* Nb5Fe4Pd (C2/m): PBEsol net magnetic moment μ 0.4 μB per atom
* In2MoO5 (C2/c): r²SCAN+U atomic volume 12 A^3/atom
* Mg4Ti3VN8 (R-3m): PBEsol formation energy per atom -1.4 eV per atom
* Ni2InSb3 (P3): r²SCAN+rVV10 atomic volume 23 A^3/atom